crystal & symmetry & method & remark & result \\
\hline
trigonal TiMoSi2C4 & P3m1 & GGA-PBEsol & - & E_f 0.1 eV per atom \\
SrMg2P2 & I4/mmm & GGA-PBEsol & doubtful & static ε_r 34 \\
hexagonal Zr4AsN2S & P-6m2 & r²SCAN & - & E_f -1.7 eV per atom \\
Zr6PdIn & Pm-3 & r²SCAN & - & E_f -0.3 eV per atom \\